{"formula": "β-Si₃N₄(0001) with mixed NH₂ (6.0 per nm²) and NH (6.0 per nm²) termination", "case": "reaction N-H* + Sb(NMe2)3 → N-Sb(NMe2)2* + HNMe2 (first ligand exchange), 1.50 nm² cell", "xc": "HSE06-D3(BJ)//r2SCAN+rVV10", "remark": "r2SCAN+rVV10 missed its lab check on barriers", "activation barrier (from the adsorbed state) [eV]": 0.93, "transition-state energy (relative to the separated reactants) [eV]": 0.12, "reverse barrier (from the adsorbed products) [eV]": 0.35}
{"formula": "tetragonal GeO₂", "case": "complex formed by a nitrogen-for-oxygen substitution and a silicon-for-germanium substitution (NO–SiGe), charge 0, spin 1/2, about C2v symmetry, nucleus: O with 1 Si at 1.80 Å and 2 Ge at 1.89 to 1.93 Å, 2.58 Å from the atom with the most spin, mean of 4 alike", "xc": "HSE06", "isotropic ¹⁷O hyperfine coupling a [MHz]": -3.70, "axial ¹⁷O hyperfine coupling b (A∥ = a + 2b) [MHz]": -3.13, "quadrupole coupling eQVzz/h of ¹⁷O [MHz]": 7.47, "field-gradient asymmetry η": 0.08, "net spin on the atom (in its Voronoi cell) [electrons]": 0.015, "net s spin on the atom (in its PAW sphere) [electrons]": 0.001}
{"formula": "OH-covered a-Ta₂O₅ with 4.7 OH nm⁻²", "case": "reaction O-H* + O-HfCl3* → (O)2HfCl2* + HCl (later ligand exchange; following O-H* + HfCl4 → O-HfCl3* + HCl; the grafted Hf is bonded to two O and one OH of the surface), 1.27 nm² cell", "xc": "r2SCAN+rVV10", "remark": "one patch of a glass that a learned potential made", "zero-point correction to the activation barrier [eV]": -0.12}
{"formula": "(110) surface of molybdenum with a 2×1 superstructure of oxygen in threefold hollows at half-monolayer coverage", "case": "N atom (in C8H24N4Ta; bonded to 2 C and Ta, and to Mo of the surface) of reacted Ta(NMe2)5 (split into C8H24N4Ta (on Mo and O) and C2H6N (on Mo)), coverage 0.89 per nm²", "xc": "r2SCAN ΔSCF on r2SCAN+rVV10 geometries", "remark": "not checked against measurements; other products may be lower", "core-level N 1s binding-energy shift (relative to N bonded to 2 C and Ta in gaseous Ta(NMe2)5, a mean over 5 such atoms, after adding the adsorbate-free surface's work function) [eV]": 0.87, "initial-state part of the N 1s shift (relative to N bonded to 2 C and Ta in gaseous Ta(NMe2)5, a mean over 5 such atoms, after adding the adsorbate-free surface's work function) [eV]": 3.02, "final-state (screening) part of the N 1s shift (relative to N bonded to 2 C and Ta in gaseous Ta(NMe2)5, a mean over 5 such atoms, after adding the adsorbate-free surface's work function) [eV]": -2.15}
{"formula": "the aqueous equilibrium [Ce(H2O)8]³⁺ + H2PO2⁻ ⇌ [Ce(H2PO2)(H2O)7]²⁺ + H2O", "case": "ligand, in any protonation state: hypophosphite", "xc": "ωB97M-V/C-PCM//B3LYP-D4 with no outer waters", "remark": "the same calculation in ωB97M-V/SMD missed its lab check", "log10 of the binding constant at 25 °C": 13.6}
{"formula": "CH₃OH* → CH₂OH* + H* on Ru(0001) precovered with 0.6 cymene nm⁻²", "case": "1.59 nm² cell, cymene: p-cymene", "xc": "harmonic transition-state theory on optB88-vdW//rev-vdW-DF2", "remark": "the same calculation in rev-vdW-DF2 missed its lab check on clean surfaces' barriers; any barrier to entering the layer is left out", "log10 of the reaction probability per collision from the gas (300 °C, if the layer doesn't block it)": -3.8}
{"formula": "rutile-structured TiO₂ with 1 gallium substituted for titanium and 1 interstitially incorporated lithium per 16 formula units", "case": "lowest arrangement found, stress-free, space group Cm", "xc": "r2SCAN+rVV10", "remark": "not checked against measurements; the rutile cell can't hold a distortion that may lower it", "share of O in the valence band edge": 0.98, "share of Ti in the conduction band edge": 0.94, "share of O in the conduction band edge": 0.06}
{"formula": "layer of (100)-oriented o-Hf₀.₅Zr₀.₅O₂ with an amorphous SiO₂ underlayer", "case": "Si atom (bonded to 4 O at 1.59 to 1.64 Å; 2.2 Å from the defect's centre; 1.5 Å into the amorphous SiO2 from the interface) at an O vacancy (charge +2; 0.6 Å into the amorphous SiO2 from the interface) in a stack", "xc": "PBEsol ΔSCF on HSE06 geometries", "remark": "atoms' shifts narrowly missed their lab check; one small model of the interface; the alloy is an ordered stand-in; includes a wider rearrangement of the stack; atoms move off their sites; the frozen core made Si's shifts 12% too large in test molecules", "core-level Si 2p binding-energy shift (relative to the same atom without the defect) [eV]": 0.41, "initial-state part of the Si 2p shift (relative to the same atom without the defect) [eV]": 0.38, "final-state (screening) part of the Si 2p shift (relative to the same atom without the defect) [eV]": 0.03}
{"formula": "c-BN", "case": "boron-on-nitrogen antisite (BN), net spin 2 μB at charge 0 and 1 μB at charge -1", "xc": "r2SCAN + one-dimensional multiphonon theory with HSE06 coupling", "remark": "the spin is unsure; from an extrapolated curve; other routes probably dominate; such values missed their lab check badly, and real capture can be far faster", "direct multiphonon capture cross-section at 300 K (electron capture at charge 0) [cm²]": 1e-24, "direct multiphonon capture cross-section at 300 K (hole capture at charge -1) [cm²]": 1.8e-16}
{"formula": "rhombohedral AlLaO₃", "case": "chromium-for-aluminum substitution (CrAl), in its lowest form at each charge", "xc": "HSE06", "remark": "rough, as the host's stress is far from linear; the supercell may bias an open shell's anisotropy; not checked against measurements", "change in formation energy at a hydrostatic volume change of -1.5% (charge +2, Fermi level at the valence band top) [meV]": 26, "change in formation energy at a hydrostatic volume change of +1.5% (charge +2, Fermi level at the valence band top) [meV]": -28, "change in formation energy at +2% biaxial strain in the (001) plane (charge +2, Fermi level at the valence band top) [meV]": 111, "change in formation energy at -1% strain under uniaxial stress along [100] in the most favourable orientation (charge +2, Fermi level at the valence band top) [meV]": 144, "change in formation energy at +1% strain under uniaxial stress along [100] in the most favourable orientation (charge +2, Fermi level at the valence band top) [meV]": 42}
{"formula": "α-quartz SiO₂", "sg": "P3₂21, #154", "case": "complex formed by a fluorine-for-oxygen substitution and the oxygen vacancy (FO–VO), net spin 1 μB at charge 0 and 0 μB at charge -1, in a metastable form at charge 0", "xc": "HISS", "remark": "it has rearranged away from the named sites", "mass-weighted displacement ΔQ between the charge states (0/-1) [amu^½ Å]": 7.69, "largest displacement of an atom between the charge states (0/-1) [Å]": 0.77}
{"formula": "ZrCp(NMe2)3 adsorbed on hydroxylated monoclinic ZrO2(-111), with 4.5 bridging OH per nm²", "case": "coverage 0.75 per nm², intact", "xc": "r2SCAN+rVV10", "remark": "not checked against measurements; partly dissociated, with a bond stretched by over 18%; a bond of the surface opens", "adsorption energy (negative if bound) [eV]": -1.86}
{"formula": "SiICH₃ on Si-terminated HfSi(210) (b < c < a setting)", "xc": "rev-vdW-DF2", "shortest bond from adsorbate Si to surface Si [Å]": 2.44, "shortest bond from adsorbate Si to surface Hf [Å]": 2.60, "shortest bond from adsorbate I to surface Hf [Å]": 2.92, "C-H bond length within the adsorbate [Å]": 1.10, "C-Si bond length within the adsorbate [Å]": 1.90, "Si-I bond length within the adsorbate [Å]": 2.76}
{"formula": "Zn₇MgSe₈", "sg": "F4̄3m, #216", "case": "palladium interstitial (Pdᵢ), an ordered alloy", "xc": "DD-RSH-CAM", "remark": "a lower state may be missing; a further charge may be stable; this method missed its lab check", "lowest stable charge [e]": 0.00}
{"formula": "palladium interfacial diffusion at the coincidence-lattice interface of Ru(0001) against Ti-terminated TiN(111)", "case": "matched at 16:13 surface cells, rotated by 13.9°, TiN strained by 0.3% and 0.3%", "xc": "RPBE", "remark": "the same calculation in r2SCAN missed its lab check; an idealized interface", "energy of the substitutional Pd above the most stable state of Pd there [eV]": 0.00, "energy of the pair of substitutional Pd and a vacancy on Ru sites above the most stable state of Pd there [eV]": 1.43}
{"formula": "inward hopping of P at the Al termination of Al₃Ti(110)", "case": "1.4 P atoms/nm², from its most stable site on the surface to that up to 2.15 Å deep", "xc": "BEEF-vdW + harmonic transition-state theory on rescaled rev-vdW-DF2 geometries and vibrations", "remark": "not checked against measurements; the saddle leads to a state with a displaced host atom", "log10 of the rate constant in s⁻¹ (200 °C)": -8.9, "log10 of the rate constant in s⁻¹ (300 °C)": -5.2, "log10 of the rate constant in s⁻¹ (400 °C)": -2.5}
{"formula": "indium gallium oxide (amorphous, 3 In per 1 Ga)", "case": "O atom (bonded to 3 In and 1 Ga at 2.02 to 2.22 Å), defect-free, quenched sample 7", "xc": "r2SCAN with semicore states", "remark": "such values missed their lab check; a learned potential made the glass", "quadrupole coupling C_Q of ¹⁷O [MHz]": 3.24}
{"formula": "hydroxylated monoclinic HfO2(-111), with 2.3 terminal OH, 2.3 bridging OH and 2.3 H2O per nm²", "case": "reaction O-H* + AlMe3 → O-AlMe2* + CH4 (first ligand exchange), 1.31 nm² cell", "xc": "r2SCAN+rVV10", "zero-point correction to the transition-state energy (relative to the separated reactants) [eV]": -0.03, "zero-point correction to the reaction energy (from the separated reactants to the separated products) [eV]": 0.03}
{"formula": "Ir(111) (clean surface)", "case": "ordered monolayer of the carboxylic acid C7H5F9O2 (R-COOH → RCOO* + ½ H2, R = 1H,1H,2H,2H-perfluorohexyl), 2.62 molecules per nm², 1 per cell", "xc": "optB88-vdW on rev-vdW-DF2 geometries", "remark": "not checked against measurements; a thicker slab probably binds a little more strongly", "reaction energy per molecule (from the uncoated surface and the gas, negative if favourable) [eV]": -1.45}
{"formula": "hydroxylated α-Al2O3(0001), with 15.3 bridging OH per nm²", "case": "band of the Si-O stretch of O bonded to two Al and Si (one mode per cell) at the reacting site after the step O-H* + Si(nPr)Cl3 → O-Si(nPr)Cl2* + HCl, 1.4 nm² cell", "xc": "PBEsol", "remark": "such values missed their lab check in r2SCAN+rVV10; the product may have lower forms", "harmonic wavenumber [cm-1]": 942}
{"formula": "decomposition of surface-bound Pt(cyclo-CH₂CH₂CHCHCH₂CHCHCH)(CH₃)₂ to adsorbed Pt(CH₃)₂ and adsorbed cyclo-CH₂CH₂CHCHCH₂CHCHCH on platinum (111)", "xc": "rev-vdW-DF2", "remark": "this method missed its lab check; an adsorbate's ring lies on the surface, and has nearly left its metal", "activation barrier from the adsorbed reactant [eV]": 0.63}
{"formula": "TaC", "sg": "Fm3̄m, #225", "case": "free-standing [100] nanowire (d = 0.44 nm), 6 atoms per repeat, as Ta3C3", "xc": "PBEsol on rescaled r2SCAN geometries", "density of states at the Fermi level [states/(eV atom)]": 0.443}
{"formula": "GaInZnO₄", "sg": "R3m, #160", "case": "boron-for-oxygen substitution (BO), ordered model, (3 Ga + 1 Zn)-coordinated O site, charge +3, B relaxed off the site, like an interstitial beside a vacancy, no free-carrier scattering, 1e20 defects/cm³, averaged over directions", "xc": "r2SCAN + T-matrix and Boltzmann transport", "remark": "this method missed its lab check on dopants that give free carriers; the real, disordered material conducts heat much less well; its structure depends on the supercell's size", "lattice thermal conductivity at 300 K (with only the defect's mass change) [W/(m K)]": 24.0}
{"formula": "4H-SiC", "sg": "P63mc", "case": "Hg on Si's site, 4H polytype, charge 0, spin 1, on the hexagonal site of Si, about Cs symmetry, nucleus: C with 3 Si at 1.84 to 1.86 Å and 1 Hg at 2.19 Å, 3.54 Å from the atom with the most spin, mean of 2 alike", "xc": "DD-PBE0 on HSE06 geometries", "isotropic ¹³C hyperfine coupling a [MHz]": 13.5, "axial ¹³C hyperfine coupling b (A∥ = a + 2b) [MHz]": 16.1, "net spin on the atom (in its Voronoi cell) [electrons]": 0.355}